Computed values

molybdenum (100) (clean starting surface, added sulfur coverage 10.1 nm⁻²), recoil ejection of S from the surface, one trajectory with 5.7 eV imparted along the outward normal to the topmost atom, S, held to the surface by 4 S-Mo bonds, 0.79 nm² surface cell at 0 K / r²SCAN molecular dynamics / peak restoring force on S 3.45 eV/Å / height gained by the sulfur atom at the force maximum 0.79 angstrom / off-normal flight angle at the point of S escape 0 deg / parallel kinetic energy E$_∥$ of S on clearing the surface 0.00 eV / kinetic energy of the substrate when S clears the surface 0.16 eV / maximum atomic displacement in the slab as the S atom clears the surface 0.12 angstrom